DFT results

At the rMS-RPBEl level, Ti2Fe3Al (space group P4/mmm) (uniaxially strained by +1% along [001]) shows a density of states within about 0.2 eV of the Fermi level of 0.707 states/eV per atom, an energy relative to the unstrained cell of 0.858 meV/atom and a uniaxial stress, positive in tension of 2.912 GPa.
According to r2SCAN+D3(BJ), berndtite (SnS2) (space group P-3m1) (sheared by +1.2% between the [1-100] and [11-20] axes) has an energy relative to the unstrained cell of 0.522 meV/atom and a shear stress of 0.602 GPa.
At the BEEF-vdW level, Mo4Cu3 (space group Fmmm) shows a density of states within about 0.2 eV of the Fermi level of 0.646 states/eV per atom.
According to HSE06, LaSb (space group P4/mmm) (lattice parameters set to PuSb values) (remark: doubtful: it relaxed to a cell whose proportions differ from the given one's by over 8%) has a theoretical band gap of 0.0 eV. As measured, unstrained LaSb (NaCl type, Fm-3m) has a band gap of 0 eV (a metal, no gap).
At the PBEsol level, V4ZrC4 (space group I4/m) shows a density of states within about 0.2 eV of the Fermi level of 0.562 states/eV per atom.
At the PBEsol level, Na2BaSiSe4 (space group I-42m) shows an energy of formation of -1.2 eV/atom.
At the MS1 level, Ni6AlSe2 (space group I4mm) shows a theoretical band gap of 0.0 eV.
At the HSE06 level, Pb3Sn2O7 (space group R-3c) shows a theoretical smallest direct gap of 3.370 eV.
According to HISS, Rb3MnCl5 (space group I4/mcm) has a mean electron mass of 0.42 m_e.
At the PBEsol level, Hf2CrNi (space group P4/mmm) (lattice parameters set to Hf2CrPt values) shows a longitudinal speed of sound in a polycrystal of 3.924 km/s, a transverse speed of sound in a polycrystal of 1.986 km/s and an elastic Debye temperature of 259.1 K.
At the r2SCAN level, LaY3Ge2Mo2O16 (space group C2) (biaxially strained by +3% in the (010) plane) shows an energy relative to the unstrained cell of 18.59 meV/atom and a mean in-plane stress, positive in tension of 7.867 GPa.
At the PBEsol+DMFT level, FeSi (space group P21/c) (uniaxially strained by +1.6% along [100]) shows a largest lasting moment of a d shell in the paramagnet of 0.433 μB, a largest instantaneous moment of a d shell of 1.686 μB and a mass enhancement of the quasiparticles of 1.553.
At the HSE06 level, Cr3B4 (space group Immm) shows an energy of formation of 0.0 eV/atom. Experiment gives it a formation enthalpy of -281.2 kJ/mol, or -0.4163 eV/atom (orthorhombic, 298 K).
At the r2SCAN level, BTe3O3F15 (space group P63/m) (+3% biaxial strain in the (0001) plane) shows a theoretical smallest direct gap of 5.296 eV.
According to r2SCAN, LaFe3Ge2 (space group P63/mmc) (spins ferromagnetic) has a net moment of 1.2 μB/atom.
According to r2SCAN, CaAuBi (space group P63mc) (biaxially strained by -1.5% in the (0001) plane) has a lattice constant a of 4.736 Å, a lattice constant c of 7.982 Å, a density of 9.553 g/cm³, a mean distance to the nearest neighbour of 2.925 Å, a shortest distance from Au to its first shell of neighbours of 2.849 Å and a longest distance from Au to its first shell of neighbours of 3.192 Å.
According to WC, Sr2TiNbO6 (space group Fm-3m) has a density of states within about 0.2 eV of the Fermi level of 0.208 states/eV per atom.
At the HSE06 level, ordered ScSbSe1.5Te1.5 (space group Imm2) shows a theoretical band gap of 0.0 eV.
According to MACE-MPA-0 (machine-learned potential), ordered CdS0.2Se0.2Te0.6 (space group R3m) (remark: without LO-TO splitting) has a top optical phonon of 243 cm-1.
At the rMS-RPBEl level, SrNi2P2 (space group I4/mmm) (+1.2% biaxial strain in the (110) plane) shows a theoretical band gap of 0.0 eV. In experiments on unstrained SrNi2P2 (phase not stated), the band gap is 0 eV (a metal, no gap).
At the HSE12s+SOC level, Ti3Pd5 (space group P4/mmm) (external pressure of 15 GPa) shows a volume of 14 Å³/atom.
According to r2SCAN, Cr3AgSe8 (space group C2/m) (spin polarisation off) has a lattice constant a of 10.54 Å, a lattice constant b of 7.017 Å, a lattice constant c of 7.674 Å, a density of 5.240 g/cm³ and a mean distance to the nearest neighbour of 2.265 Å.
At the MEAM (force field) level, Fe2Mn (space group P-3m1) shows a bulk modulus of 147 GPa.
At the r2SCAN level, VBAsO (space group P4/nmm) shows a lattice constant a of 3.566 Å, a lattice constant c of 8.707 Å, a density of 4.580 g/cm³ and a mean distance to the nearest neighbour of 2.088 Å.